We ran PBEsol ΔSCF on r2SCAN+rVV10 geometries on a surface Hf atom (bonded to 6 O, and to O of the adsorbate; 3.1 Å below the adsorbate-free surface's top heavy atom) beside reacted hexafluoroacetylacetone (enol) (split into C5HF6O2 (on Hf) and H (on O)) on amorphous HfO$_2$ with a surface OH density of 6.7 nm⁻² (coverage 0.84 per nm²) (remark: its lab check passed, but had no case like this; one small patch, and a learned potential made the glass; other products may be lower; less sure for a transition metal in a compound) and found that its core-level Hf 4f7/2 binding-energy shift (relative to the substrate's own line) is 0.59 eV.